Computed values

At the hybrid DFT (HSE06) level, GaLaO3 [Imma] shows a calculated Eg (direct) of 5.072 eV. Measurements on GaLaO3 (orthorhombic perovskite, Pnma) find a band gap of 4.4 eV.
At the DFT (LDA) level, ordered WS1.25Se0.75 [P3m1] shows a calculated Eg (direct) of 1.431 eV.
According to HSE06@PBE, TlCl [Fm-3m] (+2.25% strain along [001], no Poisson relaxation) has a calculated Eg (direct) of 3.368 eV. Measurements on unstrained TlCl (CsCl structure, Pm-3m) find a smallest direct gap of 3.41 eV (4.2 K, X6+ to X6-).
According to HSE06@PBE, HfSiO4 [C2] has a calculated Eg (direct) of 6.221 eV.
At the DFT (PBEsol) level, ordered Hf0.5Zr0.5O2 [I4_1/a] shows a calculated Eg (direct) of 4.300 eV.
According to HSE06@PBE, B6N5P [Cm] (under biaxial strain of -2% in the (010) plane) has a calculated Eg (direct) of 3.269 eV.
According to HSE06@PBE, Sn5Ge3O8 [Cm] (at 1.5 GPa) has a calculated Eg (direct) of 2.522 eV.
At the PBEsol0 level, AlCoMnNb [F-43m] (under biaxial strain of -0.5% in the (001) plane) (remark: doubtful: the step to a band edge, which was taken from another method's bands, may not hold here) shows a calculated Eg (direct) of 1.917 eV.
At the GW (G0W0@PBEsol) level, TiPbO3 [R32] (in the unit cell of PbSnO3) shows a calculated Eg (direct) of 1.472 eV.
According to GLLB-SC, Zr3Si3N8 [Pm] has a calculated Eg (direct) of 3.777 eV.
At the vdW-DF-cx level, orthorhombic ZnSiN2 [Pna2_1] (-3% strain along [010], no Poisson relaxation) shows a calculated Eg (direct) of 4.037 eV.
At the PBE0@PBE level, cubic BaZrO3 [Pm-3m] (at 12 GPa) shows a calculated Eg (direct) of 6.032 eV. As measured, BaZrO3 (cubic perovskite, Pm-3m) at ambient pressure has a smallest direct gap of 5.3 eV (Gamma-Gamma).